DFT results

hybrid DFT (HSE06) predicts that interstitial H near the interface of nitrided SiO2 on 4H-SiC(11-20) (3.8 Å from interface 2 in a-SiO2, bonded to 1 N for q = +1 and to 1 Si for q = -1) (remark: one site in one model; its depth differs with its charge; this method missed its lab check) has a position of the +1/-1 charge transition level relative to the valence-band maximum of 4H-SiC of 2.47 eV, a thermodynamic charge-transition level ε(+1/-1) below the conduction-band minimum of 4H-SiC of 0.66 eV, a thermodynamic transition level ε(+1/-1) relative to the valence band maximum of amorphous SiO2 of 5.05 eV and a trap level (+1/-1) below EC of a-SiO2 of 2.42 eV.
DFT (r2SCAN) predicts that a V_O centre in the near-interface region of the Al2O3/4H-SiC(0001) system (5.3 Å from the C-face 4H-SiC (000-1) interface (interface 2) into the amorphous Al2O3, bonded to 3 Al) (remark: one site in one model; not converged with the cell's size; a lower structure may be missing; the same calculation in HSE06 missed its lab check) has a position of the +2/0 charge transition level relative to the valence-band maximum of 4H-SiC of 1.78 eV.